DFT results

## Na3ScPa2Te6 (C2/m)
r2SCAN+rVV10 results
heat of formation: -1.16 eV per atom